Relaxed structures from a DFT study of interstitial O near the interface of Al2O3 on Ga-terminated GaAs(001)

They can include metastable forms and reference structures, such as a clean host or a free molecule. Learned potentials proposed many of the starting structures, and made any amorphous part.

A periodic cell (Al56As48Ga56H2O96, charge +1, net moment 1 μB), relaxed in r2SCAN:
258
Lattice="11.3358 0 0 0 11.3358 0 -0.0466 0.1965 31.2178" pbc="T T T"
Ga 8.594 8.693 0.125
Ga 8.193 2.773 0.248
O 0.83 6.827 0.243
Ga 2.74 9.009 0.247
O 1.716 4.051 0.268
Ga 5.785 5.506 0.325
Ga 0.138 11.239 0.33
Ga 5.329 0.563 0.484
Ga 2.868 2.897 0.982
As 9.813 4.317 1.404
As 7.033 7.278 1.5
As 1.588 7.416 1.702
As 9.903 10.002 1.72
As 4.21 10.186 1.755
As 1.348 1.325 1.927
As 7.033 1.497 1.886
As 4.393 4.412 1.966
Ga 8.453 5.765 2.917
Ga 11.26 2.986 2.982
Ga 5.636 8.638 3.029
Ga 2.805 5.813 3.135
Ga 11.301 8.576 3.141
Ga 8.496 0.035 3.18
Ga 2.81 0.054 3.331
Ga 5.744 2.97 3.343
As 9.879 1.576 4.498
As 1.356 4.35 4.477
As 9.856 7.124 4.469
As 4.222 7.256 4.521
As 7.038 9.98 4.548
As 4.238 1.534 4.643
As 7.16 4.452 4.585
As 1.359 9.961 4.632
Ga 11.286 0.138 5.939
Ga 5.641 5.823 5.936
Ga 11.291 5.755 5.921
Ga 8.468 8.551 5.933
Ga 5.656 0.089 6.001
Ga 2.765 2.961 5.97
Ga 8.504 2.958 5.975
Ga 2.811 8.591 6.015
As 4.22 4.388 7.34
As 9.881 10.016 7.328
As 1.368 1.519 7.383
As 7.072 1.539 7.374
As 9.906 4.355 7.39
As 1.368 7.165 7.371
As 7.046 7.189 7.395
As 4.221 10.021 7.404
Ga 2.79 0.097 8.807
Ga 8.485 0.096 8.766
Ga 11.29 2.925 8.808
Ga 5.622 2.953 8.774
Ga 2.808 5.777 8.784
Ga 8.461 5.753 8.8
Ga 5.635 8.609 8.817
Ga 11.299 8.617 8.78
As 4.221 1.52 10.187
As 9.877 1.491 10.216
As 1.39 4.348 10.162
As 7.038 4.343 10.221
As 4.197 7.205 10.216
As 9.867 7.2 10.182
As 1.379 10.013 10.233
As 7.073 10.037 10.182
Ga 5.658 0.103 11.602
Ga 2.772 2.924 11.582
Ga 8.425 2.873 11.644
Ga 5.625 5.799 11.63
Ga 11.317 5.78 11.556
Ga 8.457 8.615 11.62
Ga 11.304 0.101 11.667
Ga 2.793 8.602 11.695
As 9.917 4.325 12.919
As 4.165 4.354 12.953
As 7.004 7.264 13.041
As 4.277 10.048 13.039
As 1.395 1.542 13.052
As 7.011 1.467 13.107
As 1.343 7.136 13.051
As 9.891 9.985 13.056
Ga 8.505 5.768 14.247
Ga 2.903 0.169 14.446
Ga 5.498 2.953 14.414
Ga 11.295 2.995 14.448
Ga 2.791 5.709 14.457
Ga -0.019 8.59 14.508
Ga 8.445 11.318 14.513
Ga 5.564 8.62 14.602
As 7.002 4.453 15.564
As 9.887 1.5 15.794
As 9.843 7.05 15.821
As 1.596 9.966 15.769
As 4.018 7.206 15.882
As 4.129 1.653 15.989
As 1.374 4.321 15.957
As 7.095 9.958 16.092
Ga 8.231 2.904 16.887
Ga 0.233 0.194 16.973
Ga 5.626 5.822 17.042
Ga 5.821 0.403 17.234
Ga 0.17 5.983 17.326
Ga 8.21 8.015 17.352
Ga 2.384 2.72 17.615
Ga 2.636 8.602 17.723
O 7.004 1.786 17.868
O 6.666 7.155 17.946
O 0.902 7.689 17.897
H 5.022 4.75 18.008
O 1.298 1.232 18.182
O 8.704 3.716 18.442
O 11.174 10.404 18.413
O 4.314 8.396 18.629
O 4.782 11.248 18.688
Al 11.096 8.701 18.814
O 11.254 5.089 18.917
O 9.424 7.998 18.858
O 2.833 3.888 18.995
O 2.329 9.979 19.212
Al 7.536 2.432 19.494
Al 5.812 7.615 19.541
Al 1.117 11.284 19.56
Al 10.027 3.876 19.669
Al 4.044 9.753 19.79
Al 5.198 0.799 20.119
O 6.38 3.777 20.067
Al 4.381 4.048 20.092
Al 1.381 4.756 20.128
O 4.906 6.048 20.205
O 6.913 0.763 20.304
O 9.133 2.302 20.282
O 0.342 3.168 20.331
O 1.879 6.606 20.275
O 7.33 6.906 20.398
O 6.069 9.314 20.401
Al 8.87 7.683 20.582
O -0.016 8.604 20.585
O 4.341 2.238 20.705
O 9.039 4.909 20.849
Al 7.227 5.193 20.805
O 10.889 11.274 20.756
O 1.852 0.877 20.992
Al 3.461 6.693 21.041
O 8.73 9.364 21.102
O 3.848 8.441 21.151
Al 7.323 10.498 21.189
O 4.275 11.018 21.184
Al 9.729 1.121 21.335
O 3.066 4.655 21.271
Al 0.57 7.075 21.406
O 0.305 5.29 21.641
Al 10.396 9.801 21.591
Al 0.891 2.204 21.655
Al 3.372 1.189 21.836
O 9.885 7.135 22.035
O 8.559 0.239 22.212
Al 5.007 9.272 22.264
Al 9.985 5.257 22.383
O 6.748 5.2 22.519
O 10.759 1.84 22.597
O 2.169 2.72 22.804
O 6.461 10.322 22.827
O 3.537 6.551 22.911
Al 2.971 4.471 23.029
O 1.047 7.68 23.015
O 6.028 7.865 23.029
O 6.664 2.102 23.254
O 9.014 3.845 23.302
Al 5.38 6.177 23.329
O 10.744 9.685 23.324
O 3.978 0.836 23.466
Al 7.222 3.787 23.505
O 4.619 4.367 23.615
O 3.709 9.394 23.607
Al 7.648 0.332 23.744
Al 10.647 7.62 23.822
Al 2.636 7.906 23.807
Al 9.828 2.438 23.984
O 10.63 5.824 24.007
Al 7.132 8.84 24.089
O 1.477 0.672 24.271
Al 5.329 1.609 24.273
O 2.012 4.426 24.546
Al 0.368 10.653 24.488
Al 3.066 10.883 24.467
Al 1.531 2.55 24.607
O 8.238 10.174 24.557
O 8.761 7.793 24.672
O 8.751 1.376 24.828
O 11.152 3.064 24.928
O 1.753 9.679 25.039
O 5.283 6.277 25.082
O 6.409 0.477 25.199
O 6.803 4.205 25.15
Al 4.995 4.444 25.41
Al 10.859 4.778 25.357
O 4.67 2.637 25.515
O 2.306 7.167 25.478
Al 9.466 9.372 25.507
O 11.007 8.17 25.564
O 6.102 8.941 25.621
O 10.591 10.765 25.841
O 3.973 11.382 25.945
Al 2.222 5.441 26.011
O 9.374 5.098 26.287
Al 1.32 8.448 26.251
Al 7.772 1.128 26.405
O 2.014 2.283 26.37
Al 5.841 7.32 26.35
Al 5.631 10.509 26.372
Al 8.951 7.067 26.472
Al 3.693 1.721 26.603
O 3.73 4.847 26.64
Al 7.587 4.547 26.714
O 0.599 5.202 26.707
O 7.329 6.486 26.82
O 7.885 2.755 27.027
O 8.842 8.885 27.088
O 4.595 7.219 27.59
Al 10.522 11.071 27.574
O 6.659 11.485 27.607
O 9.052 0.666 27.807
Al 0.852 2.276 27.773
O 6.014 4.518 27.789
O 2.075 8.993 27.785
O 10.644 3.109 27.916
O 9.977 6.89 27.936
O 4.818 9.83 27.852
O 0.691 0.528 28.036
Al 10.396 5.128 28.004
O 4.338 1.675 28.218
Al 4.464 5.519 28.257
Al 8.995 2.638 28.401
Al 3.746 8.527 28.41
O 10.977 9.677 28.54
O 8.591 4.503 28.688
Al 9.619 8.508 28.727
Al 4.824 11.311 28.774
Al 1.41 10.335 28.932
O 1.837 2.827 29.125
O 2.981 5.382 29.105
Al 7.683 11.469 29.208
Al 6.928 4.862 29.27
O 3.021 11.288 29.311
Al 3.127 1.723 29.535
O 0.004 5.196 29.52
O 5.644 6.014 29.734
O 8.393 9.868 29.714
Al 1.667 4.583 29.816
O 8.292 1.865 29.878
O 3.597 8.514 30.103
O 6.009 11.481 30.083
H 10.773 0.955 30.43
O 9.539 7.627 30.372
O 1.207 10.147 30.731
O 6.933 4.256 30.923
O 3.957 2.001 31.047
Ga 10.622 6.159 30.954

A periodic cell (Al56As48Ga56H2O96, charge +2), relaxed in r2SCAN:
258
Lattice="11.3358 0 0 0 11.3358 0 -0.0466 0.1965 31.2178" pbc="T T T"
Ga 8.592 8.695 0.118
Ga 8.191 2.774 0.238
Ga 2.745 9.015 0.235
O 1.706 4.051 0.277
Ga 5.782 5.51 0.315
O 0.827 6.83 0.252
Ga 0.138 11.239 0.321
Ga 5.329 0.564 0.476
Ga 2.865 2.895 0.977
As 9.814 4.319 1.395
As 7.032 7.28 1.496
As 1.591 7.424 1.699
As 9.903 10.003 1.716
As 4.21 10.189 1.753
As 1.347 1.322 1.924
As 7.032 1.501 1.882
As 4.39 4.416 1.958
Ga 8.453 5.766 2.905
Ga 11.26 2.992 2.967
Ga 5.637 8.639 3.021
Ga 2.804 5.814 3.135
Ga 11.297 8.581 3.142
Ga 8.495 0.038 3.173
Ga 2.809 0.055 3.327
Ga 5.742 2.971 3.336
As 9.881 1.58 4.488
As 1.354 4.351 4.47
As 9.855 7.124 4.463
As 4.223 7.258 4.516
As 7.039 9.983 4.541
As 4.237 1.537 4.637
As 7.159 4.453 4.575
As 1.36 9.961 4.629
Ga 11.282 0.142 5.935
Ga 5.644 5.823 5.933
Ga 11.291 5.757 5.918
Ga 8.469 8.554 5.929
Ga 5.658 0.09 5.996
Ga 2.765 2.963 5.966
Ga 8.504 2.96 5.968
Ga 2.814 8.593 6.013
As 4.221 4.389 7.333
As 9.883 10.018 7.321
As 1.367 1.52 7.375
As 7.074 1.541 7.366
As 9.905 4.355 7.383
As 1.37 7.165 7.365
As 7.047 7.19 7.388
As 4.224 10.024 7.401
Ga 2.791 0.1 8.806
Ga 8.487 0.099 8.766
Ga 11.289 2.926 8.807
Ga 5.625 2.956 8.772
Ga 2.809 5.777 8.784
Ga 8.462 5.755 8.799
Ga 5.638 8.612 8.816
Ga 11.301 8.618 8.778
As 4.226 1.523 10.18
As 9.88 1.492 10.213
As 1.392 4.347 10.157
As 7.042 4.342 10.217
As 4.2 7.207 10.211
As 9.87 7.2 10.176
As 1.381 10.014 10.227
As 7.077 10.039 10.177
Ga 5.662 0.109 11.602
Ga 2.774 2.924 11.585
Ga -0.018 5.779 11.556
Ga 5.627 5.8 11.632
Ga 8.462 8.617 11.62
Ga 11.308 0.101 11.671
Ga 8.428 2.874 11.65
Ga 2.796 8.603 11.697
As 9.923 4.325 12.918
As 4.169 4.354 12.949
As 1.398 1.54 13.05
As 1.346 7.135 13.044
As 7.01 7.263 13.033
As 4.283 10.05 13.031
As 7.016 1.468 13.105
As 9.894 9.986 13.055
Ga 8.51 5.768 14.255
Ga 5.498 2.953 14.422
Ga 2.91 0.166 14.455
Ga 11.303 2.997 14.455
Ga 2.793 5.712 14.462
Ga -0.018 8.586 14.514
Ga 8.448 11.317 14.521
Ga 5.574 8.627 14.6
As 7.003 4.454 15.56
As 9.895 1.5 15.789
As 9.846 7.052 15.823
As 1.603 9.955 15.766
As 4.031 7.214 15.864
As 4.13 1.653 15.99
As 1.38 4.323 15.959
As 7.098 9.958 16.093
Ga 8.238 2.907 16.893
Ga 0.239 0.191 16.982
Ga 5.626 5.824 17.049
Ga 5.828 0.407 17.244
Ga 0.173 5.985 17.336
Ga 8.207 8.011 17.364
Ga 2.384 2.718 17.632
Ga 2.62 8.619 17.766
O 7.014 1.787 17.862
O 6.66 7.155 17.947
O 0.897 7.695 17.9
H 5.005 4.75 17.991
O 1.302 1.227 18.184
O 8.709 3.725 18.438
O 11.179 10.399 18.412
O 4.308 8.399 18.619
O 4.779 11.262 18.689
Al 11.086 8.7 18.824
O 11.257 5.09 18.918
O 9.418 7.993 18.862
O 2.84 3.889 18.995
O 2.335 9.982 19.221
Al 7.534 2.429 19.499
Al 5.806 7.613 19.55
Al 1.115 11.282 19.575
Al 10.029 3.877 19.672
Al 4.065 9.757 19.794
Al 5.193 0.808 20.128
O 6.378 3.777 20.06
Al 4.378 4.05 20.104
Al 1.38 4.76 20.139
O 4.896 6.042 20.198
O 6.909 0.77 20.3
O 9.135 2.3 20.274
O 0.345 3.169 20.329
O 1.875 6.613 20.278
O 7.322 6.902 20.399
O 6.072 9.322 20.372
Al 8.862 7.679 20.591
O -0.021 8.607 20.589
O 4.337 2.244 20.715
O 9.039 4.909 20.849
Al 7.227 5.188 20.806
O 10.886 11.272 20.754
O 1.849 0.878 20.995
Al 3.457 6.693 21.047
O 3.868 8.437 21.144
O 8.725 9.362 21.1
Al 7.319 10.498 21.184
O 4.274 11.021 21.186
Al 9.728 1.121 21.334
O 3.056 4.656 21.274
Al 0.564 7.077 21.413
O 0.3 5.291 21.641
Al 10.387 9.803 21.598
Al 0.889 2.206 21.659
Al 3.367 1.192 21.846
O 9.882 7.133 22.038
O 8.556 0.237 22.206
Al 5.002 9.27 22.281
Al 9.982 5.255 22.387
O 6.744 5.196 22.517
O 10.756 1.841 22.595
O 2.17 2.716 22.806
O 6.457 10.321 22.819
O 3.534 6.554 22.912
Al 2.966 4.469 23.033
O 1.043 7.679 23.02
O 6.028 7.862 23.029
O 6.661 2.097 23.251
O 9.011 3.843 23.3
Al 5.378 6.174 23.332
O 10.741 9.684 23.327
O 3.976 0.83 23.47
Al 7.219 3.783 23.505
O 4.615 4.367 23.614
O 3.702 9.391 23.609
Al 7.646 0.329 23.742
Al 10.644 7.618 23.828
Al 2.63 7.903 23.816
Al 9.826 2.436 23.985
O 10.628 5.821 24.009
Al 7.135 8.831 24.092
O 1.475 0.67 24.273
Al 5.328 1.605 24.275
O 2.008 4.423 24.548
Al 0.365 10.651 24.492
Al 3.062 10.881 24.473
Al 1.529 2.547 24.611
O 8.237 10.17 24.551
O 8.759 7.789 24.673
O 8.748 1.374 24.827
O 11.15 3.061 24.929
O 1.75 9.677 25.045
O 6.799 4.203 25.148
O 5.28 6.274 25.084
O 6.409 0.473 25.199
Al 4.99 4.441 25.41
Al 10.858 4.775 25.359
O 4.668 2.635 25.513
O 2.302 7.164 25.483
Al 9.463 9.372 25.508
O 11.004 8.168 25.569
O 6.102 8.937 25.621
O 10.587 10.765 25.843
O 3.972 11.38 25.948
Al 2.221 5.438 26.013
O 9.373 5.096 26.29
Al 1.317 8.445 26.257
Al 7.769 1.13 26.404
O 2.014 2.282 26.373
Al 5.839 7.317 26.352
Al 5.63 10.505 26.371
Al 8.95 7.064 26.473
Al 3.693 1.72 26.603
O 3.727 4.843 26.644
Al 7.584 4.546 26.709
O 0.598 5.199 26.71
O 7.329 6.483 26.821
O 7.886 2.756 27.027
O 8.839 8.883 27.09
O 4.591 7.214 27.591
Al 10.52 11.071 27.574
O 6.654 11.486 27.609
O 9.048 0.665 27.809
Al 0.852 2.274 27.776
O 6.017 4.516 27.791
O 2.076 8.989 27.79
O 10.645 3.108 27.919
O 9.976 6.888 27.94
O 4.821 9.825 27.853
O 0.691 0.526 28.038
Al 10.397 5.125 28.004
O 4.338 1.675 28.219
Al 4.467 5.515 28.257
Al 8.996 2.639 28.4
Al 3.748 8.524 28.41
O 10.976 9.677 28.54
O 8.598 4.501 28.698
Al 9.62 8.507 28.723
Al 4.83 11.311 28.767
Al 1.41 10.335 28.927
O 1.835 2.821 29.133
O 2.998 5.365 29.127
Al 7.683 11.469 29.204
Al 6.934 4.867 29.268
O 3.025 11.283 29.314
Al 3.128 1.718 29.533
O 0.011 5.199 29.52
O 5.656 6.026 29.73
O 8.392 9.869 29.716
Al 1.67 4.576 29.82
O 8.293 1.865 29.88
O 3.605 8.505 30.106
O 6.01 11.481 30.083
H 10.77 0.961 30.43
O 9.542 7.63 30.374
O 1.206 10.147 30.729
O 6.93 4.259 30.924
Ga 10.624 6.163 30.944
O 3.955 2 31.049

A periodic cell (Al56As48Ga56H2O96, charge +1, net moment 1 μB), relaxed in r2SCAN:
258
Lattice="11.3358 0 0 0 11.3358 0 -0.0466 0.1965 31.2178" pbc="T T T"
Ga 8.139 2.711 0.239
O 1.822 4.174 0.227
Ga 8.644 8.693 0.15
Ga 2.797 9.046 0.169
Ga 5.753 5.462 0.344
Ga 0.148 11.224 0.312
Ga 5.313 0.566 0.507
O 2.432 7.327 0.544
Ga 2.866 2.909 0.939
As 9.762 4.235 1.392
As 7.042 7.243 1.476
As 1.128 6.82 1.617
As 9.906 10.029 1.732
As 4.153 10.162 1.786
As 1.335 1.345 1.885
As 7 1.465 1.917
As 4.355 4.404 2.004
Ga 8.438 5.72 2.916
Ga 11.193 2.924 2.995
Ga 0 8.535 3.047
Ga 5.599 8.565 3.001
Ga 2.668 5.684 3.196
Ga 8.457 11.33 3.203
Ga 2.753 0.067 3.332
Ga 5.703 2.949 3.359
As 9.87 7.098 4.429
As 9.834 1.525 4.521
As 4.139 7.2 4.474
As 6.993 9.914 4.535
As 1.284 4.228 4.555
As 7.135 4.422 4.589
As 1.327 9.927 4.597
As 4.211 1.497 4.655
Ga 11.252 0.079 5.934
Ga 11.249 5.719 5.932
Ga 5.585 5.789 5.909
Ga 8.452 8.5 5.907
Ga 5.63 0.038 5.996
Ga 2.738 2.884 6.017
Ga 8.471 2.931 5.986
Ga 2.779 8.563 5.989
As 4.189 4.352 7.342
As 9.845 9.968 7.323
As 1.328 1.45 7.402
As 7.039 1.5 7.369
As 9.869 4.325 7.403
As 1.343 7.137 7.359
As 7.011 7.149 7.368
As 4.189 9.979 7.397
Ga 8.458 0.062 8.76
Ga 5.595 2.919 8.772
Ga 11.262 2.891 8.808
Ga 8.418 5.724 8.796
Ga 2.781 5.751 8.778
Ga 5.614 8.575 8.803
Ga 11.272 8.581 8.776
Ga 2.765 11.384 8.818
As 4.194 1.488 10.184
As 9.849 1.46 10.214
As 1.365 4.321 10.156
As 7.008 4.311 10.222
As 4.176 7.177 10.21
As 9.835 7.169 10.176
As 1.35 9.973 10.238
As 7.046 10.006 10.175
Ga 5.637 0.078 11.599
Ga 8.402 2.848 11.642
Ga 2.75 2.901 11.577
Ga 5.603 5.776 11.628
Ga 11.291 5.755 11.551
Ga 8.435 8.593 11.615
Ga 11.283 0.077 11.666
Ga 2.773 8.572 11.695
As 4.143 4.333 12.949
As 9.894 4.303 12.918
As 1.374 1.523 13.048
As 1.321 7.111 13.048
As 6.984 7.244 13.037
As 4.257 10.025 13.036
As 6.99 1.445 13.103
As 9.869 9.964 13.054
Ga 8.488 5.754 14.248
Ga 2.889 0.156 14.444
Ga 5.482 2.938 14.41
Ga 11.279 2.981 14.446
Ga 2.774 5.692 14.457
Ga 11.3 8.574 14.507
Ga 8.428 11.302 14.512
Ga 5.548 8.605 14.603
As 6.983 4.443 15.561
As 9.872 1.487 15.789
As 9.827 7.041 15.822
As 1.579 9.956 15.765
As 4.002 7.192 15.879
As 4.112 1.646 15.984
As 1.353 4.313 15.956
As 7.08 9.95 16.092
Ga 8.227 2.905 16.885
Ga 0.223 0.191 16.978
Ga 5.615 5.817 17.049
Ga 5.818 0.411 17.227
Ga 0.161 5.989 17.329
Ga 8.201 8.013 17.36
Ga 2.371 2.724 17.62
Ga 2.617 8.616 17.735
O 6.999 1.793 17.864
O 6.653 7.154 17.943
O 0.887 7.697 17.898
H 5.016 4.743 18.015
O 1.285 1.236 18.18
O 8.709 3.723 18.432
O 11.166 10.408 18.418
O 4.306 8.412 18.609
O 4.775 11.266 18.678
Al 11.086 8.707 18.826
O 11.252 5.102 18.92
O 9.415 8.006 18.863
O 2.83 3.9 18.983
O 2.323 9.993 19.208
Al 7.534 2.44 19.495
Al 5.806 7.63 19.541
Al 1.107 11.295 19.568
Al 10.028 3.886 19.668
Al 4.05 9.771 19.773
Al 5.195 0.817 20.109
O 6.383 3.793 20.062
Al 4.373 4.066 20.087
Al 1.375 4.775 20.137
O 4.891 6.066 20.199
O 6.909 0.78 20.296
O 9.133 2.315 20.279
O 0.343 3.184 20.332
O 1.86 6.632 20.28
O 7.325 6.917 20.39
O 6.074 9.336 20.37
Al 8.863 7.694 20.593
O -0.029 8.618 20.596
O 4.336 2.254 20.695
O 9.049 4.925 20.843
Al 7.24 5.203 20.797
O 10.886 11.287 20.759
O 1.847 0.896 20.99
Al 3.447 6.72 21.033
O 3.853 8.463 21.131
O 8.723 9.374 21.113
Al 7.318 10.515 21.185
O 4.273 11.029 21.168
Al 9.732 1.14 21.34
O 3.046 4.672 21.256
Al 0.556 7.09 21.426
Al 10.386 9.819 21.604
Al 0.896 2.228 21.663
O 0.305 5.301 21.657
Al 3.371 1.198 21.828
O 9.881 7.141 22.044
O 8.555 0.256 22.204
Al 4.983 9.306 22.263
Al 9.983 5.266 22.395
O 6.772 5.229 22.509
O 10.764 1.861 22.599
O 2.171 2.746 22.81
O 6.446 10.351 22.817
O 3.525 6.582 22.895
Al 2.962 4.498 23.018
O 1.032 7.69 23.038
O 6.019 7.902 23.01
O 6.662 2.12 23.225
O 9.016 3.86 23.291
Al 5.386 6.208 23.293
O 10.75 9.704 23.331
O 3.981 0.83 23.44
Al 7.223 3.8 23.485
O 4.629 4.418 23.554
O 3.68 9.413 23.599
Al 7.648 0.38 23.743
Al 10.62 7.626 23.841
Al 2.631 7.917 23.811
Al 9.85 2.473 23.988
O 10.617 5.829 24.03
Al 7.108 8.903 24.075
Al 5.323 1.617 24.25
O 1.484 0.694 24.273
O 8.237 10.213 24.539
Al 0.376 10.678 24.487
Al 3.073 10.909 24.484
Al 1.55 2.578 24.624
O 2.029 4.461 24.551
O 8.773 7.83 24.666
O 8.773 1.407 24.817
O 11.164 3.099 24.942
O 5.298 6.301 25.047
O 6.8 4.21 25.132
O 1.747 9.706 25.08
O 6.418 0.543 25.194
Al 4.99 4.461 25.348
O 4.613 2.678 25.419
Al 10.874 4.808 25.403
O 2.327 7.192 25.496
Al 9.448 9.404 25.502
O 10.996 8.157 25.592
O 6.102 8.999 25.61
O 10.589 10.781 25.828
O 3.988 11.429 25.935
Al 2.245 5.458 26.029
O 9.394 5.124 26.343
Al 5.887 7.356 26.291
Al 1.302 8.449 26.253
Al 7.829 1.164 26.405
O 2.022 2.323 26.374
Al 5.652 10.606 26.425
Al 8.985 7.101 26.491
Al 3.731 1.769 26.61
O 3.769 4.858 26.619
Al 7.592 4.574 26.683
O 0.626 5.24 26.741
O 7.355 6.509 26.776
O 7.939 2.804 27.028
O 8.869 8.907 27.095
Al 10.55 11.127 27.546
O 6.861 11.414 27.534
O 4.668 7.192 27.555
O 9.159 0.782 27.815
Al 0.9 2.33 27.8
O 6.073 4.545 27.791
O 2.061 8.953 27.822
O 4.806 9.813 27.784
O 0.718 0.572 28.017
O 10.695 3.181 28.015
O 9.945 6.914 28.005
Al 10.386 5.157 28.104
O 4.392 1.914 28.162
Al 4.509 5.499 28.216
Al 3.742 8.457 28.261
Al 9.027 2.63 28.423
O 10.991 9.729 28.521
O 8.64 4.499 28.807
Al 9.644 8.551 28.751
Al 1.38 10.393 28.914
O 2.968 5.562 29.01
O 1.905 2.896 29.14
Al 7.626 11.432 29.182
Al 6.943 4.832 29.299
Al 4.562 10.611 29.302
O 2.953 11.388 29.314
Al 3.287 1.809 29.444
O 0.086 5.346 29.593
O 8.401 9.829 29.711
Al 1.74 4.646 29.76
O 5.628 5.98 29.752
O 8.226 1.823 29.875
O 3.909 9.031 29.938
O 5.952 11.332 30.117
H 10.797 0.899 30.377
O 9.759 7.71 30.475
O 1.21 10.087 30.711
O 6.874 4.201 30.945
O 3.986 2.011 31.05
Ga 10.739 6.185 31.116
